{"formula": "Co3Pd3Ni2 intermetallic", "sg": "No. 25", "xc": "PET-OMat-S (machine-learned potential)", "compression modulus [GPa]": 156}
{"formula": "LiSbTe2", "sg": "No. 166", "xc": "PET-MAD-S 1.6 (machine-learned potential)", "compression modulus [GPa]": 30}
{"formula": "rock salt tin arsenide", "sg": "No. 225", "xc": "DFT-PBE", "compression modulus [GPa]": 64}
{"formula": "yttrium scandium indium nitride YScInN3", "sg": "No. 65", "xc": "SevenNet-0+D3(BJ) (machine-learned potential)", "compression modulus [GPa]": 185}
{"formula": "CrFeHgZn", "sg": "P4mm", "xc": "SevenNet-0 (machine-learned potential)", "remark": "not the ground state", "compression modulus [GPa]": 118}
{"formula": "Cu3TaAs2I2", "sg": "Cmm2", "xc": "DFT-PBEsol", "compression modulus [GPa]": 32}
{"formula": "magnesium cadmium cobalt oxide MgCdCo2O4", "sg": "No. 6", "xc": "PET-OMat-S (machine-learned potential)", "remark": "not the ground state", "compression modulus [GPa]": 111}
{"formula": "indium gallium arsenide In2GaAs3", "sg": "No. 119", "xc": "PET-MAD-S 1.6 (machine-learned potential)", "compression modulus [GPa]": 57}
{"formula": "Ge3S4Se2", "sg": "No. 164", "xc": "PBE+D3(BJ)", "compression modulus [GPa]": 40}
{"formula": "indium gallium aluminum antimonide In2GaAlSb4", "sg": "No. 25", "xc": "PET-OMAD-S (machine-learned potential)", "compression modulus [GPa]": 44}
{"formula": "Hg5SeTe4", "sg": "R3m", "xc": "PET-OMAD-S (machine-learned potential)", "compression modulus [GPa]": 42}
{"formula": "rubidium lithium niobium oxide RbLiNb2O6", "sg": "No. 146", "xc": "MACE-MPA-0 (machine-learned potential)", "compression modulus [GPa]": 43}